First-principles data

C substituting for N (next to 6 In) in ScInYN3 (P-3m1) (16.7% C) was studied in PBE, where its a equals 3.346 angstrom, its c-axis length equals 16.45 angstrom, its ⟨d⟩ from the doped site to its 6 NNs equals 2.426 angstrom and its change in average atomic volume equals 1.613 %.
Within PBEsol, a (110)-cut slab of Ac (actinium) (with a thickness of about 10 Å) is found to have an a of 3.910 angstrom, a b lattice parameter of 5.530 angstrom, an average distance from each atom to its closest neighbor of 3.818 angstrom and a thickness excluding van der Waals radii of 7.625 angstrom.